Calculated properties

Formula & Space group & Case & Theory & Result \\
\hline
tetragonal BaAgSeF & P4/nmm & - & r2SCAN+rVV10 & B0 57 GPa \\
triclinic Pd₁₃Ge₂ & P-1 & (11-2) slab & the study of adsorption in HSE06 (starting from r2SCAN's structures) & adsorption energy E_ads of H at the HSE06 level -0.84 eV; adsorption energy E_ads of S at the HSE06 level -1.741 eV; difference in adsorption energies (H minus S) at the HSE06 level 0.90 eV \\
tetragonal CaMg₄Au₂ & P4₂/mnm & C at an interstitial site & r²SCAN & binding energy of a single interstitial C atom -2.06 eV; V(host + one C atom) − V(host) 5.8 Å3; change in total magnetic moment of the cell on adding one C atom 0.00 μB \\
monoclinic CdZn₂S₃ & Cc & (010) slab & r²SCAN & surface energy per unit area 0.5 J m-2 \\
monoclinic RbTa₃O₈ & P2₁/m & NM calculation & r²SCAN & formation enthalpy -2.9 eV atom⁻¹ \\
rhombohedral HfTi₃N₄ & R-3m & - & r²SCAN & shear modulus G 189 GPa; Young's modulus of elasticity 464 GPa \\
orthorhombic SrLu₂O₄ & Cmcm & (131) slab & r²SCAN & surface energy per unit area 1.2 J m-2 \\
monoclinic Sn₄(CO₃)Cl₆·H₂O & P2₁/m & - & r2SCAN+rVV10 & volume per atom 19 Å³ per atom \\
tetragonal Ba₂₄Ge₇O₃₆(CO₄) & I-4m2 & - & r²SCAN & formation enthalpy -2.7 eV atom⁻¹ \\
monoclinic Li₂ZrO₃ & C2/m & (001) slab & r²SCAN & surface energy per unit area 0.7 J m-2 \\
trigonal Tl₆SeS₂ & P31m & - & r2SCAN+rVV10 & volumetric mass density 8.58 g/cm^3; energy above the convex hull of competing phases -3 meV/atom; cohesion energy 2.98 eV atom⁻¹ \\
monoclinic Lu₂HgO₄ & C2/m & - & HSE06 & computed min. direct gap 3.60 eV; computed band gap with SOC 3.56 eV \\